Simulation summary

Task: estimate the PBEsol + Boltzmann transport result for WC-type tantalum nitride (remark: the same calculation in r2SCAN missed its lab check).
Answer: phonon-limited resistivity at 295 K (along a) 23.2 μΩ cm, phonon-limited resistivity at 295 K (along c) 33.2 μΩ cm and phonon-limited resistivity at 295 K (averaged over directions) 25.8 μΩ cm

Q: What does PBEsol + Boltzmann transport give for orthorhombic Ti3B4 (#71) (remark: the same calculation in r2SCAN missed its lab check)?
A: The phonon-limited resistivity at 295 K (along a) is 7.99 μΩ cm, the phonon-limited resistivity at 295 K (along b) is 15.7 μΩ cm, the phonon-limited resistivity at 295 K (along c) is 18.0 μΩ cm and the phonon-limited resistivity at 295 K (averaged over directions) is 12.3 μΩ cm.

Task: estimate the PBEsol + Boltzmann transport with electron-phonon scattering result for hcp calcium.
Answer: phonon-limited resistivity at 295 K (along a) 8.99 μΩ cm, phonon-limited resistivity at 295 K (along c) 7.39 μΩ cm, phonon-limited resistivity at 295 K (from the conductivity's mean over directions) 8.38 μΩ cm and electron mean free path at 295 K, as ρλ over the phonon-limited resistivity 26.2 nm

Task: estimate the r²SCAN + Boltzmann transport result for CaPt5 (P6/mmm) (remark: this method missed its lab check).
Answer: phonon-limited resistivity at 295 K (along a) 20.6 μΩ cm, phonon-limited resistivity at 295 K (along c) 13.4 μΩ cm and phonon-limited resistivity at 295 K (averaged over directions) 17.5 μΩ cm

Q: What does r²SCAN + Boltzmann transport give for tetragonal YC2 (I4/mmm) (remark: this method missed its lab check)?
A: The phonon-limited resistivity at 295 K (along a) is 18.1 μΩ cm, the phonon-limited resistivity at 295 K (along c) is 9.74 μΩ cm and the phonon-limited resistivity at 295 K (averaged over directions) is 14.1 μΩ cm.

Q: What does r²SCAN + Boltzmann transport give for Heusler Cu2HfAl (#225) (remark: this method missed its lab check)?
A: The phonon-limited resistivity at 295 K is 12.9 μΩ cm, the phonon-limited resistivity at 373 K is 16.5 μΩ cm and the phonon-limited resistivity at 673 K is 30.1 μΩ cm.

Q: What does r²SCAN + Boltzmann transport with electron-phonon scattering give for kotulskite (palladium monotelluride) (#194) (remark: this method missed its lab check; may not be converged)?
A: The phonon-limited resistivity at 295 K (along a) is 35.3 μΩ cm, the phonon-limited resistivity at 295 K (along c) is 22.7 μΩ cm, the phonon-limited resistivity at 295 K (from the conductivity's mean over directions) is 29.8 μΩ cm and the electron mean free path at 295 K, as ρλ over the phonon-limited resistivity is 3.75 nm.

Q: What does PBEsol + Boltzmann transport give for orthorhombic TiNi2Cu (#59) (with the a axis shorter than b) (remark: the same calculation in r2SCAN missed its lab check)?
A: The phonon-limited resistivity at 295 K (along a) is 10.3 μΩ cm, the phonon-limited resistivity at 295 K (along b) is 12.0 μΩ cm, the phonon-limited resistivity at 295 K (along c) is 27.8 μΩ cm and the phonon-limited resistivity at 295 K (averaged over directions) is 13.8 μΩ cm.

Q: What does r²SCAN + Boltzmann transport give for L12 NbZn3 (remark: this method missed its lab check)?
A: The phonon-limited resistivity at 295 K is 11.5 μΩ cm, the phonon-limited resistivity at 373 K is 14.9 μΩ cm and the phonon-limited resistivity at 673 K is 27.4 μΩ cm.

Task: estimate the r²SCAN + Boltzmann transport result for hexagonal LuPdIn (#189) (remark: this method missed its lab check; the phonons aren't converged).
Answer: phonon-limited resistivity at 295 K (along a) 55.8 μΩ cm, phonon-limited resistivity at 295 K (along c) 25.4 μΩ cm and phonon-limited resistivity at 295 K (averaged over directions) 39.9 μΩ cm

Task: estimate the r²SCAN + Boltzmann transport result for β-MoB (Cmcm) (remark: this method missed its lab check).
Answer: phonon-limited resistivity at 295 K (along a) 15.8 μΩ cm, phonon-limited resistivity at 295 K (along b) 12.3 μΩ cm, phonon-limited resistivity at 295 K (along c) 10.4 μΩ cm and phonon-limited resistivity at 295 K (averaged over directions) 12.5 μΩ cm

Q: What does RPBE + Boltzmann transport with electron-phonon scattering give for cubic TiFe (#221) (remark: the same calculation in r2SCAN missed its lab check)?
A: The phonon-limited resistivity at 295 K is 7.95 μΩ cm and the electron mean free path at 295 K, as ρλ over the phonon-limited resistivity is 28.0 nm.

Task: estimate the PBEsol + Boltzmann transport with electron-phonon scattering result for YCd3 (Fm-3m) (remark: the same calculation in r2SCAN missed its lab check).
Answer: phonon-limited resistivity at 295 K 13.9 μΩ cm and electron mean free path at 295 K, as ρλ over the phonon-limited resistivity 10.8 nm

Q: What does PBEsol + Boltzmann transport with electron-phonon scattering give for tetragonal Ti2Ag (#139) (remark: the same calculation in r2SCAN missed its lab check)?
A: The phonon-limited resistivity at 295 K (along a) is 29.3 μΩ cm, the phonon-limited resistivity at 295 K (along c) is 20.0 μΩ cm, the phonon-limited resistivity at 295 K (from the conductivity's mean over directions) is 25.3 μΩ cm and the electron mean free path at 295 K, as ρλ over the phonon-limited resistivity is 5.12 nm.

Task: estimate the RPBE + Boltzmann transport with electron-phonon scattering result for L12 Ag3In (remark: the same calculation in r2SCAN missed its lab check).
Answer: phonon-limited resistivity at 295 K 6.88 μΩ cm and electron mean free path at 295 K, as ρλ over the phonon-limited resistivity 13.8 nm

Task: estimate the RPBE + Boltzmann transport with electron-phonon scattering result for B2 LaIn (remark: the same calculation in r2SCAN missed its lab check; the lattice has imaginary phonons at 295 K in one or more functionals).
Answer: phonon-limited resistivity at 295 K 40.1 μΩ cm and electron mean free path at 295 K, as ρλ over the phonon-limited resistivity 7.46 nm

Q: What does r²SCAN + Boltzmann transport with electron-phonon scattering give for hexagonal BaPtSb (#187) (remark: this method missed its lab check; without dispersion, so weakly bound layers or chains may lie too far apart)?
A: The phonon-limited resistivity at 295 K (along a) is 29.9 μΩ cm, the phonon-limited resistivity at 295 K (along c) is 353 μΩ cm, the phonon-limited resistivity at 295 K (from the conductivity's mean over directions) is 43.0 μΩ cm and the electron mean free path at 295 K, as ρλ over the phonon-limited resistivity is 3.61 nm.

Task: estimate the r²SCAN + Boltzmann transport with electron-phonon scattering result for Li2AgPb (F-43m) (remark: this method missed its lab check).
Answer: phonon-limited resistivity at 295 K 12.3 μΩ cm and electron mean free path at 295 K, as ρλ over the phonon-limited resistivity 10.4 nm

Q: What does r²SCAN + Boltzmann transport give for tetragonal Zr2Al (#140) (remark: this method missed its lab check; the mean free path is too short for Boltzmann transport to be reliable)?
A: The phonon-limited resistivity at 295 K (along a) is 52.2 μΩ cm, the phonon-limited resistivity at 295 K (along c) is 31.8 μΩ cm and the phonon-limited resistivity at 295 K (averaged over directions) is 43.0 μΩ cm.

Q: What does r²SCAN + Boltzmann transport give for hexagonal AlB2 (aluminum diboride) (#191) (remark: this method missed its lab check)?
A: The phonon-limited resistivity at 295 K (along a) is 4.08 μΩ cm, the phonon-limited resistivity at 295 K (along c) is 3.44 μΩ cm and the phonon-limited resistivity at 295 K (averaged over directions) is 3.84 μΩ cm.

Task: estimate the r²SCAN+SOC + Boltzmann transport result for tetragonal Zr2Si (dizirconium silicide) (#140) (remark: the same calculation in r2SCAN missed its lab check).
Answer: phonon-limited resistivity at 295 K (along a) 30.9 μΩ cm, phonon-limited resistivity at 295 K (along c) 12.0 μΩ cm and phonon-limited resistivity at 295 K (averaged over directions) 20.2 μΩ cm

Task: estimate the r²SCAN+SOC + Boltzmann transport result for hafnium lead carbide MAX phase (remark: the same calculation in r2SCAN missed its lab check).
Answer: phonon-limited resistivity at 295 K (along a) 14.0 μΩ cm, phonon-limited resistivity at 295 K (along c) 100 μΩ cm and phonon-limited resistivity at 295 K (averaged over directions) 19.6 μΩ cm

Q: What does r²SCAN + Boltzmann transport give for cubic Li2AuIn (#216) (remark: this method missed its lab check)?
A: The phonon-limited resistivity at 295 K is 8.93 μΩ cm, the phonon-limited resistivity at 373 K is 11.5 μΩ cm and the phonon-limited resistivity at 673 K is 21.2 μΩ cm.

Task: estimate the RPBE + Boltzmann transport result for cubic Li2AgAl (#216) (remark: the same calculation in r2SCAN missed its lab check).
Answer: phonon-limited resistivity at 295 K 7.41 μΩ cm, phonon-limited resistivity at 373 K 9.66 μΩ cm and phonon-limited resistivity at 673 K 18.1 μΩ cm